## Ba2SnPbRh2Ge4 [#38]
BEEF-vdW results
formation energy: -0.49 eV/atom

## RbCuMnTeS [#20]
HSE06 results
remark: not the ground state
formation energy: -0.90 eV/atom

## ScNi2Pt3 intermetallic [#65]
PBEsol results
formation energy: -0.50 eV/atom

## Sr2AgPdNi8 intermetallic [#187]
r2SCAN results
formation energy: 0.00 eV/atom

## HfCu4Zn4 intermetallic [#139]
PBEsol results
formation energy: -0.08 eV/atom

## Ti5In6 [Immm]
PBEsol results
formation energy: -0.14 eV/atom

## magnesium mercury sulfide MgHg2S3 [#8]
LDA results
formation energy: -0.84 eV/atom

## Hf2Fe2Ir4CoNi3Ga4 [#42]
PBEsol results
formation energy: -0.47 eV/atom

## barium magnesium arsenide Ba2MgAs2 [#36]
r²SCAN+SOC results
remark: doubtful: it includes the strain energy of another functional's geometry
formation energy: -1.27 eV/atom

## Y4N2Te3 [C2/m]
r2SCAN results
formation energy: -1.82 eV/atom

## tantalum molybdenum rhenium sulfide TaMo3ReS10 [#8], sheet, 1 layer thick
rVV10 results
formation energy: -0.85 eV/atom

## tantalum aluminum nitride TaAlN2 [#156]
PET-OMat-S (machine-learned potential) results
formation energy: -0.98 eV/atom

## Ca2AgPdZn intermetallic [#15]
PET-OMat-S (machine-learned potential) results
formation energy: -0.49 eV/atom

## potassium bisulfide [#26]
PET-OMAD-S (machine-learned potential) results
formation energy: -0.75 eV/atom
lab value: KHS (R-3m): formation enthalpy -265.1 kJ/mol (298 K)

## Ca2Cu2AsSb [P-6m2]
r²SCAN+rVV10 results
formation energy: -0.84 eV/atom

## Ba2CdP2 [Cmc21]
PBEsol results
formation energy: -0.90 eV/atom